Task: estimate the PET-OMAD-S (machine-learned potential) result for BaO3Se (P2_1/m, no. 11).
Answer: average volume per atom 17.1 Å³/atom

Task: estimate the HSE06 result for ordered Si0.5Sn0.5 (P-6m2, no. 187) (remark: doubtful: differences from other cells or methods may come from unequal k-meshes, smearings or other settings).
Answer: theoretical minimum direct band gap 0.566 eV